Calculations on Nd2TiO5 (P21/c) with PBEsol yield a shear modulus of 28 GPa and a Young's modulus of 74 GPa.
Calculations on LiCu (R-3m) with r²SCAN yield a shear modulus of 28 GPa and a Young's modulus of 72 GPa.
Calculations on NaSnSi2As3 (P63) with r²SCAN yield a shear modulus of 26 GPa and a Young's modulus of 66 GPa.
Calculations on Li3PS4 (I-42m) with r²SCAN yield a shear modulus of 15 GPa and a Young's modulus of 40 GPa. In the lab, Li3PS4 (amorphous) shows a Young's modulus of 23 GPa (75Li2S-25P2S5 glass, approximate, ultrasonic velocities).
With r²SCAN, we obtain for pyrite-type SnN2 a shear modulus of 158 GPa and a Young's modulus of 379 GPa.
With r²SCAN, we obtain for CaPb3S4 (Pm-3m) a shear modulus of 33 GPa and a Young's modulus of 84 GPa.
Calculations on La2MgO4 (Pbam) with r²SCAN yield a shear modulus of 49 GPa and a Young's modulus of 129 GPa.
With r²SCAN+U+rVV10, we obtain for Zr2TiCl6 (P63/m) a shear modulus of 22 GPa and a Young's modulus of 54 GPa.
With r²SCAN, we obtain for W3Al (Fm-3m) a shear modulus of 72 GPa and a Young's modulus of 198 GPa.
With r²SCAN, we obtain for Ti4O5F (C2) a shear modulus of 87 GPa and a Young's modulus of 227 GPa.
Calculations on Ta2FeCoSnSb (R3m) with r²SCAN+rVV10 yield a shear modulus of 99 GPa and a Young's modulus of 254 GPa.
Calculations on InCr(BO3)2 (R-3) with r²SCAN+U yield a shear modulus of 96 GPa and a Young's modulus of 248 GPa.
Calculations on BiAuTe2 (R3m) with PBEsol yield a shear modulus of 10 GPa and a Young's modulus of 27 GPa.
Calculations on Cu2NiSiO4 (P2/m) with r²SCAN+U yield a shear modulus of 74 GPa and a Young's modulus of 197 GPa.
Calculations on Mg2W3O8 (P213) with r²SCAN yield a shear modulus of 52 GPa and a Young's modulus of 140 GPa.
With r²SCAN+rVV10, we obtain for NaMg2AlS4 (Pmn21) a shear modulus of 18 GPa and a Young's modulus of 47 GPa.
Calculations on Sc2SbSe (Pmmn) with r²SCAN yield a shear modulus of 48 GPa and a Young's modulus of 119 GPa.
Calculations on Zn4In15GaO4N16 (P1) with r²SCAN+rVV10 yield a shear modulus of 51 GPa and a Young's modulus of 138 GPa.
Calculations on Li2MgBi (Fm-3m) with r²SCAN+rVV10 yield a shear modulus of 13 GPa and a Young's modulus of 33 GPa.
Calculations on CuCoVO4(OH) (P212121) with r²SCAN yield a shear modulus of 44 GPa and a Young's modulus of 111 GPa.
Calculations on ytterbium(II) oxide (Fm-3m) with r²SCAN yield a shear modulus of 96 GPa and a Young's modulus of 231 GPa.
Calculations on Ba4In8AsP7 (P3m1) with r²SCAN+rVV10 yield a shear modulus of 34 GPa and a Young's modulus of 85 GPa.
Calculations on Zr2GeN4 (Fd-3m) with r²SCAN yield a shear modulus of 127 GPa and a Young's modulus of 319 GPa.
Calculations on Pt2Sn3Sb (Pn-3m) with r²SCAN yield a shear modulus of 12 GPa and a Young's modulus of 35 GPa.